Calculated properties

Y3Fe5O12 (Ia-3d) was studied in r2SCAN, where its lattice parameter a equals 12.353 Å. As measured, Y3Fe5O12 (Ia-3d) has a = 12.376 Å.
Within r2SCAN, A15 Mo3Al (Pm-3n) is found to have a lattice parameter a of 4.954 Å. In the lab, Mo3Al (Pm-3n) shows a = 4.95 Å (A15).